Computed values

At the r²SCAN level, CaB<sub>2</sub>C<sub>6</sub> (space group Cmmm) shows a ρ of 2.15 g cm⁻³, a decomposition energy (negative if stable) of 16 meV/atom, an atomization energy per atom of 6.91 eV per atom and a density of states at the Fermi level of 0.005 per eV per atom.
At the the Bethe-Salpeter equation (on r²SCAN's bands) level, Li<sub>2</sub>SiO<sub>3</sub> (space group Cmc2<sub>1</sub>) shows a S<sub>1</sub> exciton binding energy (BSE) of 1.249 eV, a splitting between the lowest singlet and the lowest bright exciton of 0.000 meV, a splitting between the lowest singlet and the first non-dark singlet of 0.000 meV, a first bright exciton's total oscillator strength of 0.55 per nm³, an oscillator strength f of the lowest-energy bright exciton, maximized over light polarization of 1.6 per nm³ and a singlet–triplet energy gap ΔE<sub>ST</sub> of 244.3 meV.
At the r²SCAN level, Mn<sub>2</sub>Fe<sub>2</sub>Cu (space group P4/nmm) shows a largest atom-resolved magnetic moment of 3.65 μ_B, a magnetic polarization J of 0.00 T, an abs((N_↑ − N_↓)/(N_↑ + N_↓)) at E<sub>F</sub> of 0.0 % and a magnetic energy difference ΔE = E<sub>other</sub> − E<sub>FM</sub> (lowest-energy other order) of -143 meV per magnetic atom.
According to GGA-PBE, Ti6RhIr (space group R-3) has an enthalpy of formation of -0.49 eV per atom.